Crystal, System, Theory, Remark, −kB d ln k_des/d(1/T) of the gaseous product at 250 °C [eV], log10 k in s⁻¹ for the product desorption step at 250 °C
amorphous SiO2 surface with an OH density of 4.1 nm⁻², "reaction O-H* + ZrCl4 → O-ZrCl3* + HCl, in-plane cell area 1.45 nm², pressure of the gas 10 Pa", transition-state theory on rev-vdW-DF2//r²SCAN+rVV10, not checked against measurements; one patch of a glass that a learned potential made; the slab has a lower form, 0.32, 12.5
amorphous Si3N4 with 4.3 NH2 and 4.3 NH per nm², "reaction C2H3O2* + H* → AcOH at a full inhibitor layer of acetic acid (bound by AcOH + NH2* → C2H3O2* + NH3; 4.3 per nm²), 1.16 nm² cell", transition-state theory on rev-vdW-DF2//r²SCAN+rVV10, r2SCAN+rVV10 missed its lab check on layers' densities and losses; its edge-sharing tetrahedra may be unusually reactive; one patch of a glass that a learned potential made; the slab has a lower form, 1.92, -0.2
bare Cu(111), "reaction [C6H6N]* + Hf(OiPr)4 → OiPr* + [C6H6N]Hf(OiPr)3 (Hf(OiPr)4 = tetraisopropoxohafnium) at a full inhibitor layer of aniline (bound by aniline → C6H6N* + ½ H2; 5.4 per nm²), 1.48 nm² cell, gas at 10 Pa", transition-state theory on optB88-vdW//r²SCAN+rVV10, "not checked against measurements; a surface atom is drawn up, over an unknown barrier; with estimated vibrations", 2.04, -0.4
amorphous HfO2 surface with an OH density of 6.7 nm⁻², "reaction O-H* + HfI4 → O-HfI3* + HI at a full inhibitor layer of butanethiol (bound by BuSH + OH* → C4H9S* + H2O; 3.3 per nm²), less one molecule per cell,, in-plane cell area 1.19 nm², pressure of the gas 10 Pa", transition-state theory on rev-vdW-DF2//r²SCAN+rVV10, not checked against measurements; one patch of a glass that a learned potential made; the separated products may be too high; with estimated vibrations, 0.37, 12.0
Si(100)-(2×1):H with one H per dimer atom, "reaction Mo(CO)6 → Mo(CO)5* + CO, in-plane cell area 1.18 nm², pressure of the gas 10 Pa", transition-state theory on HSE06-D3(BJ)//r²SCAN+rVV10, not checked against measurements, 0.15, 12.6
amorphous Al2O3 surface with an OH density of 7.2 nm⁻², "reaction OH* + imidazole → N2C3H3* + H2O, in-plane cell area 1.11 nm², pressure of the gas 10 Pa", transition-state theory on optB88-vdW//r²SCAN+rVV10, not checked against measurements; one patch of a glass that a learned potential made; other bonds change too; the slab has a lower form, 0.85, 8.2
Cu2O(100) with 5.6 bridging OH/nm² (model of native copper oxide), "reaction O-H* + Ru(acac)2(CO)2 → O-Ru(acac)(CO)2* + Hacac (Ru(acac)2(CO)2 = bis(acetylacetonato)dicarbonylruthenium), in-plane cell area 1.43 nm², pressure of the gas 10 Pa", transition-state theory on optB88-vdW//r²SCAN+rVV10, not checked against measurements, 1.30, 6.1
Mo(110) (clean surface), "reaction [O]* + Ru(tmm)(CO)3 → [O]Ru(tmm)(CO)2* + CO (Ru(tmm)(CO)3 = tricarbonyl(trimethylenemethane)ruthenium) at a full inhibitor layer of acetic acid (bound by AcOH → C2H3O* + O* + ½ H2; 3.9 per nm²), less one molecule per cell,, in-plane cell area 1.54 nm², pressure of the gas 10 Pa", transition-state theory on rev-vdW-DF2//r²SCAN+rVV10, not checked against measurements; with estimated vibrations, 1.85, -1.4
amorphous Ta2O5 with 4.7 OH per nm², "reaction [C2H3O2]* + Ru(tmm)(CO)3 → [C2H3O2]Ru(tmm)(CO)2* + CO (Ru(tmm)(CO)3 = tricarbonyl(trimethylenemethane)ruthenium) at a full inhibitor layer of acetic acid (bound by AcOH + OH* → C2H3O2* + H2O; 3.9 per nm²), less one molecule per cell,, 1.27 nm² cell, gas at 10 Pa", transition-state theory on optB88-vdW//r²SCAN+rVV10, not checked against measurements; one patch of a glass that a learned potential made; the slab has a lower form; with estimated vibrations, 0.23, 12.1
"hydroxylated m-ZrO2(-111), bridging OH coverage 4.5 nm⁻²", "reaction O-H* + MoO2Br2 → O-MoO2Br* + HBr, in-plane cell area 1.33 nm², pressure of the gas 10 Pa", transition-state theory on HSE06-D3(BJ)//r²SCAN+rVV10, not checked against measurements; with estimated vibrations, 0.48, 11.9
wurtzite CoO(0001) with 5.7 bridging OH per nm² (a model of native cobalt oxide), "reaction OH* + Hacac → acac* + H2O (Hacac = acetylacetone (enol)), in-plane cell area 1.40 nm², pressure of the gas 10 Pa", transition-state theory on optB88-vdW//r²SCAN+rVV10, not checked against measurements; this method nearly closes the oxide's gap, 0.57, 10.6